Simulation summary

Q: What does DFT-r2SCAN give for BrF3 (Cmc21) (+1% uniaxial strain parallel to [001])?
A: The calculated band gap is 2.72 eV.

Task: estimate the DFT-PBE result for MnFeCo2Ni4 (C2/m).
Answer: calculated band gap 0.00 eV

Q: What does PET-MAD-S 1.6 (machine-learned potential) give for ordered CoGe0.25Si0.75 (R3) (ε_biax = -1% in the (10-10) plane)?
A: The energy relative to the unstrained cell is 2.387 meV/atom and the mean in-plane stress, positive in tension is -3.791 GPa.

Q: What does Vashishta (force field) give for low quartz (SiO2) ((0001) in-plane biaxial strain of +1%, no out-of-plane cell relaxation)?
A: The energy relative to the unstrained cell is 0.691 meV/atom and the mean in-plane stress, positive in tension is 0.866 GPa.